Formula  Symmetry  System  Theory  Remark  Result
Al3 N4 Y1  Cm  Cu-on-Y substitution (CuY), alloy with ordered site occupancies  HSE06  -  d_min(Cu–N), q = +4 1.85 Å; Cu dopant offset from the lattice site at q = +4 1.08 Å; d_min(Cu–N), q = +2 1.91 Å; Cu dopant offset from the lattice site at q = +2 0.55 Å; d_min(Cu–N), q = 0 1.94 Å; Cu dopant offset from the lattice site at q = 0 0.06 Å
clean ruthenium (0001) surface  -  reaction [C5H7O2]* + Ru(PhEt)(Et-chd) → [C5H7O2]Ru(PhEt)* + Et-chd (Ru(PhEt)(Et-chd) = (1-ethyl-1,4-cyclohexadiene)(ethylbenzene)ruthenium) at a full inhibitor layer of acetylacetone (enol) (bound by Hacac → C5H7O2* + ½ H2; 2.5 per nm²), less one molecule per cell,, supercell area of 1.57 nm²  r2SCAN+rVV10  not checked against measurements; from a constrained structure, not a true saddle; the constraint may raise the top; the true top may be higher  TS energy relative to separated reactants 1.14 eV; Ea from the adsorbed state 2.43 eV
magnesium- and titanium-codoped wurtzite GaN, with 25% and 25% of cation sites occupied, respectively  -  cell and ions relaxed to zero stress, one Ga₂₄Mg₁₂Ti₁₂N₄₈ SQS cell, single ferroelectric domain  HSE06  not checked against measurements  piezoelectric coefficient e33 1.28 C/m2; piezoelectric coefficient e31 -0.39 C/m2; piezoelectric coefficient e15 -0.18 C/m2; effective thin-film piezoelectric coefficient e31,f -0.97 C/m2
cyclic fragment cyclo[CH₂CH₂CH₂CH₂CH₂] on Ni-terminated δ-Ni₂Si(100), indexed with b < a < c  -  -  optB88-vdW//rev-vdW-DF2  the same calculation in rev-vdW-DF2 missed its lab check  adsorption energy ΔE_ads (exothermic negative) -0.76 eV; E_f (vs. CH₄(g), H₂(g)) 2.71 eV